Calculated properties

Compound  Symmetry  System  Functional  Remark  Result
tetragonal ordered Mg3Ga0.5Al0.5  P4/mmm  -  r²SCAN  -  resistivity from phonons at 300 K (in the basal plane) 7.308 μΩ cm; resistivity from phonons at 300 K (along c) 7.676 μΩ cm; electron-phonon coupling constant λ 0.412; electrons' mean free path at 300 K 13.54 nm
cubic HfIrCo4  F-43m  -  r²SCAN  doubtful: the average over energy may be far from the value at the Fermi level itself, and can even change the other way  density of states within about 0.2 eV of the Fermi level 0.867 states/eV per atom; spin polarisation near the Fermi level -44.27 %
tetragonal MgY2Ag  P4mm  -  AM05  -  energy of formation -0.1 eV per atom
BiSeI  P63mc  -  SCAN+rVV10  -  hole mass (harmonic mean over directions) 1.013 m_e
orthorhombic Ti2Al  Immm  -  GGA-PBEsol  -  volume 16 Å³ per atom
orthorhombic GaAlBAs3  Imm2  -  AFQMC  -  cohesive energy 3.787 eV/atom
Ti6Zn2AlIn3  I4mm  -  WC  -  theoretical band gap 0.0 eV
tetragonal Ti4Mo  I4/m  -  GGA-PBEsol  -  lowest optical phonon at the zone centre (negative if imaginary) 86.70 cm⁻¹
trigonal CsHf2N3  P-3m1  -  r²SCAN  -  energy of formation -1.6 eV per atom
Ca2HfZrP4  P2/m  -  r²SCAN  -  density of states within about 0.4 eV of the Fermi level 0.123 states/eV per atom; highest zone-centre vibration of the computed cell 335.4 cm⁻¹
monoclinic PbZn3TeSSe2  Cm  -  PET-OMat-S (machine-learned potential)  -  volume 27 Å³ per atom
tetragonal CsRbGeCl4  I4mm  -  HSE  -  lowest optical phonon at the zone centre (negative if imaginary) -123.9 cm⁻¹
tetragonal TiIrAgAl6  P4mm  -  SCAN  doubtful: it includes the strain energy of another functional's geometry  energy of formation -0.3 eV per atom
rhombohedral RhAl3S6  R-3  -  r2SCAN+SOC  -  mean electron mass 0.71 electron masses
TaW2MoP4  P3m1  -  HSE  -  theoretical band gap 0.0 eV
trigonal K3HCl2  P-3m1  +1.5% axial strain along [11-20] at fixed cross-section  HSE  -  theoretical band gap 4.6 eV